| Compound | Functional | Remark | Result |
|---|---|---|---|
| Y0.5La0.5LuO3/YLuO3 heterojunction, pseudomorphic on LaInO3(001) | a dielectric-dependent hybrid+SOC | - | valence band offset ΔEv (positive if lower in YLuO3) -0.008 eV |
| Ga0.8125In0.1875N/Ga0.75Al0.25N heterojunction, pseudomorphic on GaN(0001) | HSE06+SOC | this method failed a lab check: barrier for holes | valence band offset ΔEv (positive if lower in Ga0.75Al0.25N) 0.374 eV |
| LaSc0.5Lu0.5O3/LaScO3 on LaSc0.5Lu0.5O3(001) | a dielectric-dependent hybrid+SOC | the hole barrier from the first layer into the second missed its lab check | valence band offset ΔEv (positive if lower in LaScO3) 0.035 eV |
| Al0.75In0.25N/Ga0.875In0.125N heterojunction, pseudomorphic on GaN(0001) | HSE06+SOC | this method failed a lab check: barrier for holes | valence band offset ΔEv (positive if lower in Ga0.875In0.125N) -0.475 eV |
| In0.3125Al0.6875N/In0.1875Al0.8125N on GaN(0001) | HSE06+SOC | this method failed a lab check: barrier for holes | valence band offset ΔEv (positive if lower in In0.1875Al0.8125N) 0.166 eV |
| In0.25Al0.4375Ga0.3125N/Al0.75In0.25N heterojunction, pseudomorphic on GaN(0001) | HSE06+SOC | this method failed a lab check: barrier for holes | valence band offset ΔEv (positive if lower in Al0.75In0.25N) 0.216 eV |
| Al0.1875Ga0.8125N/In0.3125Al0.6875N on GaN(0001) | HSE06+SOC | this method failed a lab check: barrier for holes | valence band offset ΔEv (positive if lower in In0.3125Al0.6875N) 0.040 eV |
| Ga0.9375Al0.0625N/In0.375Al0.5Ga0.125N heterojunction, pseudomorphic on GaN(0001) | HSE06+SOC | this method failed a lab check: barrier for holes | valence band offset ΔEv (positive if lower in In0.375Al0.5Ga0.125N) -0.041 eV |
| Al0.75In0.25N/Ga0.6875Al0.3125N heterojunction, pseudomorphic on GaN(10−10) | HSE06+SOC | this method failed a lab check: barrier for holes | valence band offset ΔEv (positive if lower in Ga0.6875Al0.3125N) -0.131 eV |
| Al0.8125In0.1875N/AlN heterojunction, pseudomorphic on AlN(10−10) | HSE06+SOC | this method failed a lab check: barrier for holes | valence band offset ΔEv (positive if lower in AlN) 0.421 eV |
| In0.25Al0.4375Ga0.3125N/GaN heterojunction, pseudomorphic on GaN(0001) | HSE06+SOC | this method failed a lab check: barrier for holes | valence band offset ΔEv (positive if lower in GaN) -0.100 eV |
| Ga0.25Al0.75N/In0.3125Al0.4375Ga0.25N heterojunction, pseudomorphic on GaN(0001) | HSE06+SOC | this method failed a lab check: barrier for holes | valence band offset ΔEv (positive if lower in In0.3125Al0.4375Ga0.25N) -0.421 eV |
| LaScO3/La0.5Y0.5Al0.5Lu0.5O3 heterojunction, pseudomorphic on La0.5Y0.5Al0.5Lu0.5O3(001) | a dielectric-dependent hybrid+SOC | - | valence band offset ΔEv (positive if lower in La0.5Y0.5Al0.5Lu0.5O3) 0.072 eV |
| In0.25Al0.6875Ga0.0625N/Ga0.875Al0.125N heterojunction, pseudomorphic on GaN(0001) | HSE06+SOC | this method failed a lab check: barrier for holes | valence band offset ΔEv (positive if lower in Ga0.875Al0.125N) -0.180 eV |
| In0.25Al0.5Ga0.25N/In0.125Al0.75Ga0.125N heterojunction, pseudomorphic on GaN(0001) | HSE06+SOC | this method failed a lab check: barrier for holes | valence band offset ΔEv (positive if lower in In0.125Al0.75Ga0.125N) 0.306 eV |
| GaN/In0.125Al0.6875Ga0.1875N heterojunction, pseudomorphic on GaN(10−10) | HSE06+SOC | this method failed a lab check: barrier for holes | valence band offset ΔEv (positive if lower in In0.125Al0.6875Ga0.1875N) 0.324 eV |
| In0.25Al0.75As0.375Sb0.625/Al0.125In0.875As heterojunction, pseudomorphic on InP(001) | HSE06+SOC | - | valence band offset ΔEv (positive if lower in Al0.125In0.875As) 0.287 eV |
| Ga0.9375Al0.0625N/Al0.8125In0.1875N heterojunction, pseudomorphic on GaN(0001) | HSE06+SOC | this method failed a lab check: barrier for holes | valence band offset ΔEv (positive if lower in Al0.8125In0.1875N) 0.330 eV |
| GaN/In0.3125Al0.375Ga0.3125N heterojunction, pseudomorphic on GaN(0001) | HSE06+SOC | this method failed a lab check: barrier for holes | valence band offset ΔEv (positive if lower in In0.3125Al0.375Ga0.3125N) -0.028 eV |
| In0.125Al0.375Ga0.5N/GaN heterojunction, pseudomorphic on GaN(0001) | HSE06+SOC | this method failed a lab check: barrier for holes | valence band offset ΔEv (positive if lower in GaN) -0.163 eV |
| Ga0.6875In0.3125N/GaN heterojunction, pseudomorphic on ZnO(0001) | HSE06+SOC | this method failed a lab check: barrier for holes | valence band offset ΔEv (positive if lower in GaN) 0.206 eV |
| AlAs0.0625Sb0.9375/InAs0.6875Sb0.3125 on InAs(001) | HSE06+SOC | - | valence band offset ΔEv (positive if lower in InAs0.6875Sb0.3125) -0.168 eV; calculated band gap Eg of InAs0.6875Sb0.3125 0.099 eV |
| Al0.625In0.375N/Al0.75In0.25N heterojunction, pseudomorphic on ZnO(0001) | HSE06+SOC | this method failed a lab check: barrier for holes | valence band offset ΔEv (positive if lower in Al0.75In0.25N) 0.181 eV |
| InSb0.875As0.125/Ga0.4375In0.5625Sb heterojunction, pseudomorphic on Ga0.4375In0.5625Sb(110) | HSE06+SOC | - | valence band offset ΔEv (positive if lower in Ga0.4375In0.5625Sb) 0.054 eV; calculated band gap Eg of InSb0.875As0.125 0.064 eV |
| LaLu0.5Al0.5O3/KNb0.25Ta0.75O3 heterojunction, pseudomorphic on KNb0.25Ta0.75O3(001) | a dielectric-dependent hybrid+SOC | the hole barrier from the first layer into the second missed its lab check | valence band offset ΔEv (positive if lower in KNb0.25Ta0.75O3) 0.059 eV |
| Al0.0625Ga0.9375N/In0.25Al0.625Ga0.125N on GaN(0001) | HSE06+SOC | this method failed a lab check: barrier for holes | valence band offset ΔEv (positive if lower in In0.25Al0.625Ga0.125N) 0.176 eV |
| In0.25Al0.75N/In0.0625Al0.9375N on GaN(0001) | HSE06+SOC | this method failed a lab check: barrier for holes | valence band offset ΔEv (positive if lower in In0.0625Al0.9375N) 0.204 eV |
| LaY0.5Lu0.5O3/Pb0.5Ba0.5HfO3 heterojunction, pseudomorphic on LaY0.5Lu0.5O3(001) | a dielectric-dependent hybrid+SOC | the hole barrier from the first layer into the second missed its lab check | valence band offset ΔEv (positive if lower in Pb0.5Ba0.5HfO3) -0.214 eV |
| AlSb0.8125As0.1875/InSb0.3125As0.6875 heterojunction, pseudomorphic on GaSb(001) | HSE06+SOC | - | valence band offset ΔEv (positive if lower in InSb0.3125As0.6875) -0.210 eV; calculated band gap Eg of InSb0.3125As0.6875 0.097 eV |
| Ga0.9375In0.0625N/Al0.625In0.375N heterojunction, pseudomorphic on Al0.625In0.375N(0001) | HSE06+SOC | this method failed a lab check: barrier for holes | valence band offset ΔEv (positive if lower in Al0.625In0.375N) 0.229 eV |
| In0.3125Al0.6875N/Al0.125Ga0.875N on GaN(0001) | HSE06+SOC | this method failed a lab check: barrier for holes | valence band offset ΔEv (positive if lower in Al0.125Ga0.875N) -0.091 eV |